| Crystal | Space group | System | Functional | Remark | Result |
|---|---|---|---|---|---|
| wurtzite GaN | P63mc | Fe on Ga's site next to Sc on Ga's site, charge +1, spin 2, about C1 symmetry, nucleus: Ga with 4 N at 1.93 to 2.01 Å, 3.15 Å from the atom with the most spin | DFT-HSE06 | the isotropic part lacks core polarization | A_iso(⁶⁹Ga) 22.3 MHz; axial hyperfine coupling constant b of ⁶⁹Ga (with A∥ = a + 2b) 0.12 MHz |
| Si2N2O | Cmc21 | F on O's site next to F on O's site, in its lowest form at each charge | DFT-HSE06 | the pair may not be bound; its two charges lie on unlike sites or axes; not checked against measurements | thermodynamic transition level ε(0/-2) relative to the valence band maximum at a hydrostatic volumetric strain of -1.5% 4.446 eV; thermodynamic transition level ε(0/-2) relative to the valence band maximum at a hydrostatic volumetric strain of +1.5% 4.495 eV; (0/-2) charge transition level above the VBM at -2% biaxial strain in the (001) plane 4.415 eV; (0/-2) charge transition level above the VBM at +2% biaxial strain in the (001) plane 4.584 eV; Fermi level above E_V at which the stable charge state changes between 0 and -2, at -1% strain under uniaxial stress along [100] 4.455 eV; Fermi level above E_V at which the stable charge state changes between 0 and -2, at +1% strain under uniaxial stress along [100] 4.474 eV |
| the reaction SiH3Cl* → SiH3* + Cl* on Ni/Si-terminated NiSi(111) precovered with 6.9 Cl per nm² | - | 1.16 nm² cell | rev-vdW-DF2 | this method missed its lab check on clean surfaces' barriers; the surface itself rearranges; the layer rearranges into a higher form than its reference, and a lower one may exist; DFT didn't follow the whole path | activation barrier relative to the adsorbed reactant 1.50 eV; transition-state energy referenced to the vapour-phase reactant 1.17 eV |
| the intermediate in the aqueous oxidation of the Si-Ge bond of Si(GeH3)(OH)2-GeH3 (a cluster model of SiGe) by HO2⁻ | - | 2 further explicit waters, etchant at 1 mol/L, multistep oxidation; at this point: adduct | B3LYP-D4/C-PCM | - | distance between the central Si and the leaving Ge 2.528 Å |
| (CH3)2NNH2* → CH3N(CH2)NH2* + H* on Ru(0001) precovered with 2.0 CH2CHCHCH2/nm² | - | 1.02 nm² cell | harmonic transition-state theory on r2SCAN+rVV10//rev-vdW-DF2 | the same calculation in rev-vdW-DF2 missed its lab check on clean surfaces' barriers; any barrier to entering the layer is left out; may be too fast, as any rise to the separated fragments isn't counted | log10 of the reactive sticking probability at 300 °C, assuming no blocking by the layer 0.0 |
| (Ca, Sn)-codoped w-AlN with Ca on 8.33% and Sn on 8.33% of cation sites | - | stress-free, one quasi-random Al40Ca4Sn4N48 cell, lowest unconstrained path found for polarization reversal in 48 formula units | DFT (LDA) | not checked against measurements | polarization switching barrier 78.2 meV per formula unit |
| cleavage of the Si-C bond in SiF3-CH2OH by aqueous HF, a cluster model for as-deposited and plasma-treated low-k dielectrics | - | 3 further explicit waters, etchant at 1 mol/L, associative path | ωB97M-V/SMD//B3LYP-D4 | this method missed its lab check | ΔG_RC relative to isolated reactants (T = 25 °C) 25.1 kJ/mol; first transition-state Gibbs energy referenced to infinitely separated reactants (silicon–fluorine bond formation and 2 hydrogen transfers, 25 °C) 31.7 kJ/mol; ΔG_IM relative to the sum of the isolated reactants (adduct intermediate, T = 25 °C) -5.7 kJ/mol; Gibbs energy of the second transition state relative to the separated reactants (Si-O forms, Si-C breaks and 3 H transfers, 25 °C) 121.5 kJ/mol; G(product complex) − G(separated reactants) at 25 °C -111.3 kJ/mol |
| amorphous indium gallium zinc oxide with an atomic ratio of In:Ga:Zn = 3:2:1 | - | O atom (bonded to 1 In and 2 Ga; to 2 In and 2 Ga without the defect; 2.40 Å from the defect) at an O vacancy (charge +2; the missing O was bonded to 3 In and 1 Ga; nearest metals In at 2.3 Å, In at 2.4 Å, Ga at 2.4 Å, In at 2.5 Å and Ga at 3.7 Å) | DFT-r2SCAN | not checked against measurements; a learned potential made the glass; without the cell's charged background, about 0.2 eV higher per unit of positive charge; with the core hole its sign may differ | O 1s XPS binding energy shift (initial-state approximation) referenced to the mean of all O sites in the defect-free film 0.83 eV; defect-induced initial-state shift in the O 1s binding energy of the same atom 0.49 eV |
| beta-silicon nitride | - | defect pair of Ti incorporated on the Si sublattice and an interstitial H atom, net spin 1 μB at charge 0 and 0 μB at charge -1, in a metastable form at charge -1 | DFT-HSE06 | a lower electronic state was found; such values missed their lab check | photoluminescence linewidth at 0 K for recombination of a valence-band hole with the defect in charge state -1 0.63 eV |
| alpha-bismuth telluride | - | Mn incorporated on the Bi sublattice | r2SCAN+rVV10 | - | QTAIM charge of the Mn atom with the defect in the 0 charge state 0.98 e; QTAIM charge of the Mn atom with the defect in the -1 charge state 1.00 e |
| vacancy-compensated Y-doped Pca2₁ Hf0.5Zr0.5O2, Y on 12.5% of cation sites and vacancies on 3.12% of O sites | - | (001) film at +2% biaxial strain, one quasi-random Hf14Zr14Y4O62 cell, uniform polarization reversal with the polar and spacer layers swapping roles | r2SCAN+rVV10 | not checked against measurements | polarization switching barrier 32.5 meV per formula unit; ΔE(reversed − initial), same dopant site occupancy 27.2 meV per formula unit; P_s = ΔP/2 along the c axis 34.2 μC/cm2 |
| aqueous Si-N bond scission in Si(NHSiH3)2F-NHSiH3 (a cluster representing silicon nitride) by H3PO4 in the presence of H3O⁺ | - | 3 further explicit waters, etchant at 1 mol/L, its parts already together, associative path | PBE0-D3(BJ)/SMD//B3LYP-D4 | this method missed its lab check | ΔG_RC relative to isolated reactants (T = 25 °C) 15.9 kJ/mol; relative Gibbs energy of TS1 (Si-O formation, 25 °C, separated reactants taken as zero) 30.6 kJ/mol; ΔG_IM relative to the sum of the isolated reactants (adduct intermediate, T = 25 °C) -1.9 kJ/mol; ΔG of TS2 vs. separated reactants (Si–N cleavage, 25 °C) 8.2 kJ/mol |
| hexagonal titanium | P63/mmc | free-standing (0001) slab, 3.01 nm thick,, 13 atomic layers, 300 K, current along [1-100] | RPBE on rescaled r2SCAN geometries | not checked against measurements; functionals differ widely on its moments | width-normalized ballistic conductance 23.3 G₀/nm; ballistic conductance per unit cross-sectional area 0.593 ×10¹⁵ S/m²; ballistic G/A as a fraction of the bulk value 0.987; conductivity relative to bulk at the same constant relaxation time 0.871; majority-spin fraction of the ballistic conductance 51 % |
| exchange reaction Pt(CH3)2(CO)2(g) + GeH4(g) → PtH(CH3)(CO)2(g) + GeH3CH3(g) | - | - | ωB97X-D3(BJ) | - | Δ_rS(298 K, 1 bar) 18.6 J/(mol K); ZPE contribution to the enthalpy of reaction 2.4 kJ/mol |
| thermal atomic layer deposition of iridium on Ir(111) from alternating pulses of Ir(hfac)(CO)2 and HCOOH | - | doses: 10 Pa for 2 s then 100 Pa for 10 s, with 5 s purges, hfac: hexafluoroacetylacetonate | a mean-field microkinetic model on optB88-vdW//rev-vdW-DF2 (worse than guessing on published processes) | this model missed its lab check; the model has no sink for the precursor's carbon, so any that stays limits growth; no growth of Ir, with solid C favoured; that may be false, as this functional puts deposition too far uphill; a gap in growth may be false, as a full layer can jam in the model | net growth per cycle of iridium at a deposition temperature of 300 °C 0.00 atoms/nm² |
| orthorhombic titanium disilicide | Fddd | randomly distributed substitutional Ga on Si sites, 11.9 per 100 lattice sites, or 18% of the Si sites | DFT-PBEsol | - | shortest Ga–Ga distance 2.59 Å; smallest separation between any gallium atom and its nearest titanium neighbour 2.54 Å; smallest separation between any gallium atom and its nearest silicon neighbour 2.53 Å; shortest Ti–Ti distance 3.05 Å; smallest separation between any titanium atom and its nearest silicon neighbour 2.49 Å; shortest Si–Si distance 2.48 Å |
| the aqueous cleavage of the Mo-O bond of MoO2(OH)-OMoO2OH (a cluster model of MoO3) by OH⁻ | - | no further explicit waters, etchant at 1 mol/L, hydrolysis | ωB97M-V/C-PCM//B3LYP-D4 | this method missed its lab check; the metal has fewer neighbors than in many solids, so may react far more easily than its film; the metal may hold too few waters; with so few waters the barrier may be far off; ωB97M-V's barriers on metals are below measured ones; forms with a further bridge, which can be much lower, were left out | ΔG‡(25 °C, largest rise from reactants or any earlier minimum) 26.6 kJ/mol; log10(k_Eyring/s⁻¹) per bond at 25 °C with 1 mol/L etchant 8.1 |
| amorphous In-Zn mixed oxide with a molar In-to-Zn ratio of 1:3 | - | O atom (bonded to 5 Zn; 2.97 Å from the defect) at an O vacancy (charge +2; the missing O was bonded to 1 In and 2 Zn; nearest metals Zn at 2.2 Å, In at 2.2 Å, Zn at 2.2 Å, Zn at 2.5 Å and Zn at 2.8 Å) | DFT-r2SCAN | not checked against measurements; a learned potential made the glass; without the cell's charged background, about 0.2 eV higher per unit of positive charge; with the core hole its sign may differ | O 1s XPS binding energy shift (initial-state approximation) referenced to the mean of all O sites in the defect-free film -0.14 eV; defect-induced initial-state shift in the O 1s binding energy of the same atom -0.09 eV |
| amorphous InGaZnO4 (cooled at 270 K/ps) | - | In atom (bonded to 6 O; 3.01 Å from the defect) at interstitial H (charge +1; as a hydroxyl; nearest metals Zn at 2.3 Å, Zn at 2.5 Å, Ga at 2.7 Å, Ga at 3.0 Å and In at 3.0 Å) | LAK on r2SCAN geometries | such values missed their lab check, which had only other elements; a learned potential made the glass | C_Q(¹¹⁵In) -193 MHz |
| zinc-blende Si0.5Ge0.5 | - | defect pair of P incorporated on the Ge sublattice and Sb incorporated on the Si sublattice, an ordered alloy, charge +1, spin 1/2, about C3v symmetry, nucleus: Si with 4 Ge at 2.40 Å, 10.25 Å from the atom with the most spin, mean of 3 alike | DFT-HSE06 | the isotropic part lacks core polarization | Si-29 contact hyperfine constant -7.62 MHz; b(²⁹Si) (A∥ = a + 2b) -0.66 MHz |
| NH3* decomposition to NH2* + H* over Mo(110) in the presence of coadsorbed ethylcyclopentadienyl (EtCp) at 2.3 nm⁻² | - | 1.75 nm² cell | r2SCAN+rVV10//rev-vdW-DF2 | the same calculation in rev-vdW-DF2 missed its lab check on clean surfaces' barriers; any barrier to entering the layer is left out | transition-state energy referenced to the vapour-phase reactant -0.02 eV |
| an N dangling bond (backed by two Si) near the interface of Si3N4 on GaN(1-100) | - | 1.5 Å into the amorphous Si3N4 from interface 1 | HISS | one site in one model; the same calculation in HSE06 missed its lab check | +1/0 CTL relative to the GaN VBM 1.86 eV; 0/-1 CTL relative to the GaN VBM 2.69 eV |
| cubic magnesium oxide | Fm-3m | Os incorporated on the Mg sublattice, charge +3, spin 3/2, about Oh symmetry, nucleus: Os with 6 O at 1.96 to 1.97 Å, part of the defect and with the most spin | DFT-HSE06 | transition-metal guests' couplings missed their lab check; the orbital term is left out, and may be large; the isotropic part lacks core polarization; in a test radical the isotropic part was over 25% off the all-electron value | axial part b of the ¹⁸⁹Os hyperfine interaction (A∥ = a_iso + 2b) 0.00 MHz |
| pristine monoclinic WO3(001) | - | etch step HF(g) → F (on 1 W) + H (on 1 O) (HF splitting its H-F bond, starting over W and O), 1.08 nm² cell | RPBE//r2SCAN+rVV10 | not checked against measurements | reaction barrier with respect to the adsorbed reactant 0.23 eV; transition-state energy vs. reactants at infinite separation 0.10 eV; overall activation energy, taken as the largest climb from any state to a later one 0.26 eV |
| shorted metal-ferroelectric-metal structure of Pca2_1 HfO2(111) with Ru(0001) as top and bottom electrodes | - | 6 cation planes thick, hcp Ru strained to fit the film, abrupt single-domain model, polarization counted from cubic fluorite, with 1/2 O removed and 1/2 F added for each outermost cation at its top interface, polarized away from the top interface | PBEsol with a finer k-mesh on r2SCAN+rVV10 geometries | the same calculation in HSE06 missed its lab check | conduction-band offset from the electrode Fermi level (P away from the interface) 1.59 eV; electron Schottky barrier height with polarization pointing toward the interface 2.03 eV; p-type Schottky barrier with polarisation pointing away from the interface 2.79 eV; hole Schottky barrier height with polarization pointing toward the interface 2.34 eV |
| breaking by water, helped by H3PO4, of the Si-Si bond of an edge SiHF-Si on a ten-atom silicon cage capped with H (a (100)-face cluster model of silicon), in aqueous solution | - | 3 further explicit waters, etchant at 1 mol/L, associative path | r2SCAN-D4/SMD//B3LYP-D4 | this method missed its lab check | G(product complex) − G(separated reactants) at 25 °C -47.1 kJ/mol |
| amorphous In-Zn mixed oxide with a molar In-to-Zn ratio of 1:5 | - | In atom (neighbours O at 2.17, 2.18, 2.18, 2.20, 2.22 and 2.29 Å; nearest metal Zn at 3.15 Å), defect-free, quenched sample 4 | DFT-r2SCAN | not checked against measurements; a learned potential made the glass | In 1s XPS binding energy shift (initial-state approximation) referenced to the mean of all In sites in the defect-free film -0.28 eV |
| luzonite Ga0.75Al0.25As | - | Pb incorporated on the Ga sublattice, an ordered alloy | r2SCAN with HSE06 band edges | spin-orbit coupling matters here, and is left out; a charge may not be stable; this method missed its lab check | acceptor level (0/-) above E_v 1.65 eV; acceptor level (0/-) below E_c 0.02 eV |
| a free-standing (100) film of 7 cation layers cut from rock salt (Fm-3m) MgO | - | 3×3 cell, bare, doped with 1 Be for Mg per 79 Å² cell, dopants in the outermost cation layer | r2SCAN on r2SCAN+rVV10 geometries | not checked against measurements | solution energy (taking up wurtzite BeO and giving off rock-salt MgO) 1.523 eV per Be; dopant-induced shift in the vacuum-level step ΔE_vac (dopant side minus far side) 0.27 eV |
| hexagonal vanadium nitride | P-6m2 | Ca incorporated on the vanadium sublattice | RPBE on r2SCAN geometries | not checked against measurements; a structure wasn't relaxed in its final electronic state | Ca impurity formation energy, referenced to bulk Ca and bulk V 4.70 eV |
| silicon vacancy close to the Si(111)/SiO2 interface | - | 4.7 Å into the Si from interface 2, at a site bonded to 4 Si | DFT-HSE06 | one site in one model; one charge is only metastable; this method missed its lab check | (-1/-2) charge transition level above the VBM of amorphous SiO2 4.98 eV; depth of the (-1/-2) defect level below the conduction band edge of amorphous SiO2 2.49 eV |
| hydroxylated α-Al2O3(0001), with 15.3 bridging OH per nm² | - | O atom (in C10H14IrO4; bonded to C and Ir; O-C 1.28 Å, O-Ir 2.04 Å) of the adsorbed product of the step O-H* + Ir(acac)3 → O-Ir(acac)2* + Hacac, coverage 0.73 per nm² | PBEsol ΔSCF on r2SCAN+rVV10 geometries | not checked against measurements; the product may have lower forms | core-level O 1s binding-energy shift (relative to O bonded to C and Ir in gaseous Ir(acac)3) -1.65 eV |